* InVCSn (P3m1, #156), at 1.5 GPa: DFT-PBE change in volume -2.603 %
* rhombohedral BTO, at 15 GPa: DFT-PBE change in volume -10.29 %
* Ta<sub>3</sub>W<sub>2</sub>C<sub>5</sub> (I4/mmm, #139), at 2 GPa: DFT-PBE change in volume -0.583 %
* Fe<sub>2</sub>HfTiO<sub>6</sub> (R3, #146), at 3 GPa: DFT (LDA) change in volume -5.206 %
* Ba2AuInCl8 (P4mm), at 0.5 GPa: PBE+D3(BJ) change in volume -2.520 %
* Co8SiGe3 (P-6m2), at 7.5 GPa: DFT-r2SCAN change in volume -2.973 %
* Zn3Ge2 (P4/mbm), at 4 GPa: DFT-PBE change in volume -6.027 %
* Hf<sub>2</sub>TiO<sub>6</sub> (I4/mmm, #139), at 8 GPa: DFT-PBEsol change in volume -2.814 %
* HgSnAsBi (R3m, #160), at 2 GPa: DFT-PBE change in volume -4.761 %
* hexagonal close-packed osmium, at 6 GPa: DFT-PBE change in volume -1.419 %
* Ag2CuAl (P4/mmm), at 8 GPa: DFT-PBEsol change in volume -5.281 %
* Ta<sub>2</sub>Nb<sub>3</sub>N<sub>5</sub> (R-3m, #166), at 10 GPa: DFT-PBE change in volume -2.950 %
* β-sodium disulfide (P6<sub>3</sub>/mmc, #194), at 4 GPa: DFT-PBE change in volume -11.43 %
* ZnIn2SnO6 (P-6m2), at 1.5 GPa: DFT-PBE change in volume -1.067 %
* Y<sub>2</sub>MnFeO<sub>6</sub> (P-6m2, #187), at 8 GPa: DFT-PBEsol (remark: not the ground state) change in volume -4.461 %
* BaSn<sub>2</sub>PAs (P4mm, #99), at 1.5 GPa: DFT-r2SCAN change in volume -3.959 %